First-principles data

Calculations on LaTaN2S (P4mm) with DFT-HSE06 yield a calculated min. direct gap of 1.615 eV. Calculations on rhombohedral Al2 As2 Ca1 (#166) with DFT-PBEsol (remark: doubtful: the gap is so narrow that the bands may be crossed or inverted) yield a calculated min. direct gap of 0.897 eV.